1. Ta [Im-3m]: r2SCAN meta-GGA width of the energy window where the principal components of Re ε differ in sign 0.00 eV, C*<sub>ab</sub> 15, color coordinate L* 67.8, redness (a*) 15, CIELAB yellow-blue coordinate b* -3, lowest plasma energy ħω_p over all polarisations 8.85 eV
2. BaPd<sub>3</sub>Sb<sub>2</sub> [C2/m]: r²SCAN+rVV10 width of the energy window where the principal components of Re ε differ in sign 0.00 eV, C*<sub>ab</sub> 3, color coordinate L* 70.4, redness (a*) 2, CIELAB yellow-blue coordinate b* 3, lowest plasma energy ħω_p over all polarisations 2.11 eV